Simulation summary

ZnInGaO4 (R3m), In-on-Zn antisite defect
functional: r2SCAN with HSE06 band edges
remark: further charges may be stable
transition level below conduction band (+1/0): 0.03 eV

BaZn2O3 (Immm), F substitutional on O, Wyckoff 2c, x = 0.5, y = 0.5, z = 0
functional: r2SCAN with HSE06 band edges
transition level below conduction band (+1/0): 0.01 eV